Calculated properties

(2×2)-O/Ru(0001) (0.25 ML, hcp hollow), I atom (bonded to Ti, and to Ru of the surface) of intact adsorbed TiI4, areal coverage of 0.99 per square nanometer; r2SCAN ΔSCF on r2SCAN+rVV10 geometries (remark: not checked against measurements; partly dissociated, with a bond stretched by over 18%; at best metastable, as a reacted form is lower; a bond of the surface opens); core-level I 3d5/2 binding-energy shift (relative to I bonded to Ti in gaseous titanium tetraiodide, after adding the adsorbate-free surface's work function) -1.62 eV; initial-state part of the I 3d5/2 shift (relative to I bonded to Ti in gaseous titanium tetraiodide, after adding the adsorbate-free surface's work function) 0.57 eV; final-state (screening) part of the I 3d5/2 shift (relative to I bonded to Ti in gaseous titanium tetraiodide, after adding the adsorbate-free surface's work function) -2.19 eV
NbCl5* + SiCl3* → NbCl4* + SiCl4* step on the (10-12) surface of NbSi2 with Si termination; r2SCAN+rVV10//rev-vdW-DF2 (remark: the same calculation in rev-vdW-DF2 missed its lab check; the surface itself rearranges; a much lower path may exist; further bonds break past the saddle); activation barrier from the separately adsorbed reactants 1.18 eV
NaTl-type LiZn (#227); TASK (remark: not checked against measurements); ballistic conductance per area (across the (001) plane) 0.889 ×10¹⁵ S/m²; ballistic conductance per area (across the (110) plane) 0.863 ×10¹⁵ S/m²; ballistic conductance per area (across the (111) plane) 0.890 ×10¹⁵ S/m²; ballistic conductance per area (mean over all planes) 0.880 ×10¹⁵ S/m²
H_i in a-In-Ga-O (In:Ga = 1:1), mean over samples; DD-PBE0 + transition-state theory with r2SCAN prefactors (remark: a learned potential made the glass; the activation energy is too high, to judge by measurements); log10 of the defect's diffusivity in cm²/s (at 100 °C, Fermi level at the conduction band minimum, with trapping at charge -1) -20.8; log10 of the defect's diffusivity in cm²/s (at 200 °C, Fermi level at the conduction band minimum, with trapping at charge -1) -16.6; log10 of the defect's diffusivity in cm²/s (at 300 °C, Fermi level at the conduction band minimum, with trapping at charge -1) -13.9; log10 of the defect's diffusivity in cm²/s (at 400 °C, Fermi level at the conduction band minimum, with trapping at charge -1) -11.9
HCHO adsorbed on Si-terminated CoSi2(111) precovered with 16.1 Si per nm², 1.12 nm² cell; rev-vdW-DF2; shortest bond from adsorbate C to surface Si 1.99 Å; shortest bond from adsorbate O to surface Si 1.68 Å; C-H bond length within the adsorbate 1.10 Å; C-O bond length within the adsorbate 1.44 Å
β-SiC, C-site Pd (Pd_{C}), defects of charge +2 at 1 × 10²⁰ cm⁻³, no scattering by free electrons or holes; r2SCAN + T-matrix and Boltzmann transport (remark: this method missed its lab check on dopants that give free carriers; the defect's scattering is probably a little low; may not be converged in the phonon mesh); lattice thermal conductivity at 300 K (with only the defect's force-constant change) 264 W/(m K)
fourth transition state in the aqueous cleavage of the Si-O bond of SiF3-OSiH3 (a cluster model of SiO2) by NH3, 3 further explicit waters, etchant at 1 mol/L, associative path; at this point: Si-O breaks; ωB97M-V/SMD//B3LYP-D4; Si-O Wiberg bond order (bond to the leaving group) 0.07; intrinsic atomic orbital charge on the central Si 2.00 e; intrinsic atomic orbital charge on the leaving O -0.91 e
the reaction Ti(N(CH3)2)(Cp)* → Ti(Cp)* + N(CH3)2* on N/Ti-terminated TiN(100); harmonic transition-state theory on r2SCAN+rVV10//rev-vdW-DF2 (remark: the same calculation in rev-vdW-DF2 missed its lab check on barriers; the saddle has no imaginary mode on a rigid slab); log10 of the forward rate constant in s⁻¹ (200 °C) -5.0; log10 of the forward rate constant in s⁻¹ (300 °C) -1.8; log10 of the forward rate constant in s⁻¹ (400 °C) 0.5; log10 of the backward rate constant in s⁻¹ (300 °C, per site at unit coverages) 9.3
rhombohedral Al5Mo (#167); RPBE + Boltzmann transport (remark: the same calculation in r2SCAN missed its lab check); phonon-limited resistivity at 295 K (along a) 22.2 μΩ cm; phonon-limited resistivity at 295 K (along c) 22.1 μΩ cm; phonon-limited resistivity at 295 K (averaged over directions) 22.1 μΩ cm
MoF5 + Si2H6 → Mo(SiH3)F4 + SiH3F (silylation, gas phase); ωB97X-D3(BJ); Mo-F distance (reacting bond in the first reactant) 1.81 Å; Mo-F Mayer bond order (reacting bond in the first reactant) 0.96; Hirshfeld charge on the Mo in the first reactant 1.08 e; Si-Si distance (reacting bond in the second reactant) 2.33 Å; Si-Si Mayer bond order (reacting bond in the second reactant) 0.95; Hirshfeld charge on the Si at the reaction site in the second reactant 0.2 e
bare bixbyite Y2O3(111), reaction Y* + Ga(CH3)3(g) → [1 Ga in Y's place]* + Y(CH3)3(g) at a top Y atom (originally bonded to 5 O), 1.94 nm² cell; rev-vdW-DF2//r2SCAN+rVV10 (remark: not checked against measurements); reaction energy of the conversion 5.62 eV
a-In–Ga–Zn–O with cation ratio In:Ga:Zn = 10:1:1, 13 O atoms (those within 4 Å of the defect) at an O vacancy holding one H (charge +1; as H on metal; the missing O was bonded to 2 In and 1 Ga; nearest metals Ga at 2.0 Å, In at 2.4 Å, In at 2.7 Å, In at 3.1 Å and In at 3.3 Å); DFT-r2SCAN (remark: not checked against measurements; a learned potential made the glass; without the cell's charged background, about 0.2 eV higher per unit of positive charge); mean initial-state O 1s binding-energy shift (relative to the same atoms without the defect) 0.18 eV